Simulation summary

bare TiN(100), reaction Ru(cymene)(chd) → Ru(cymene)* + chd* (Ru(cymene)(chd) = (1,3-cyclohexadiene)(p-cymene)ruthenium) at a full inhibitor layer of bis(dimethylamino)dimethylsilane (bound by SiMe2(NMe2)2 → SiC4H12N* + C2H6N*; 1.1 per nm²), 1.78 nm² cell / rev-vdW-DF2//r²SCAN+rVV10 (remark: not checked against measurements; an unconfirmed saddle; other bonds change too) / energy of the transition state with respect to the separated reactants: 1.69 eV / energy barrier with respect to the adsorbed state: 2.39 eV